{"formula": "gaseous CoI(CO)", "case": "name: carbonyliodocobalt", "xc": "ωB97M-V//ωB97X-D3(BJ)", "ground-state multiplicity": 3}
{"formula": "gaseous Ru(O2CH)3", "case": "name: tris(formato)ruthenium", "xc": "ωB97M-V//ωB97X-D3(BJ)", "ground-state multiplicity": 2}
{"formula": "gaseous Cu(OH)(Me-amd)⁻", "case": "rearranged, anion of: (N,N'-dimethylacetamidinato)(hydroxo)copper", "xc": "ωB97M-V//ωB97X-D3(BJ)", "ground-state multiplicity": 1}
{"formula": "gaseous Mo(C6H6)(CO)", "case": "name: (benzene)(carbonyl)molybdenum", "xc": "ωB97M-V//ωB97X-D3(BJ)", "ground-state multiplicity": 1}
{"formula": "gaseous SnH2Me⁻", "case": "anion of: dihydrido(methyl)tin", "xc": "ωB97M-V//ωB97X-D3(BJ)", "ground-state multiplicity": 1}
{"formula": "gaseous Zr(MeCp)⁻", "case": "anion of: (methylcyclopentadienyl)zirconium", "xc": "ωB97M-V//ωB97X-D3(BJ)", "remark": "spin-contaminated", "ground-state multiplicity": 3}
{"formula": "gaseous PdBr⁺", "case": "cation of: palladium monobromide", "xc": "ωB97M-V//ωB97X-D3(BJ)", "ground-state multiplicity": 3}
{"formula": "gaseous Mo(CO)2(NO)⁺", "case": "cation of: dicarbonyl(nitrosyl)molybdenum", "xc": "ωB97M-V//ωB97X-D3(BJ)", "ground-state multiplicity": 1}
{"formula": "gaseous Ru(PhEt)(dmbd)", "case": "PhEt: ethylbenzene, dmbd: 2,3-dimethylbutadiene", "xc": "ωB97M-V//PBE0-D3(BJ)", "spin multiplicity of the ground state": 1}
{"formula": "gaseous WH2F", "case": "name: fluorodihydridotungsten", "xc": "ωB97M-V//ωB97X-D3(BJ)", "ground-state multiplicity": 4}
{"formula": "gaseous Sn(EtCp)2", "xc": "ωB97M-V//PBE0-D3(BJ)", "spin multiplicity of the ground state": 1}
{"formula": "gaseous MoCl(OEt)", "case": "name: chloro(ethoxo)molybdenum", "xc": "ωB97M-V//ωB97X-D3(BJ)", "ground-state multiplicity": 5}